Simulation summary

Formula	Case	Method	Remark	Isotropic ²⁹Si hyperfine coupling a [MHz]	Axial ²⁹Si hyperfine coupling b (A∥ = a + 2b) [MHz]
4H-CSi	complex of nitrogen replacing carbon and a silicon-on-carbon antisite defect, 4H polytype, charge 0, spin 1/2, on the hexagonal site of C and the quasi-cubic site of C, about Cs symmetry, nucleus: Si with 4 C at 1.88 Å, 4.92 Å from the atom with the most spin	r2SCAN on HSE06 geometries	this charge is never the stable one; the isotropic part lacks core polarization	-33.4	-0.07